First-principles data

crystal, symmetry, case, method, excess relaxation volume of the pair over the two separated defects combined [Å³], largest displacement among the host lattice atoms [Å], net Bader charge of indium [e], nearest In–Cu separation [Å], In off-site displacement [Å], net Bader charge of rhodium [e]
Cu, "Fm3̄m, No. 225", "pair of substitutional In and Rh atoms on the Cu sublattice, cell with 108 lattice sites, actual separation 2.63 Å, nominal site separation 2.53 Å, 4 mutual host neighbours", DFT (r2SCAN), 0.2, 0.10, 0.48, 2.58, 0.03, -0.48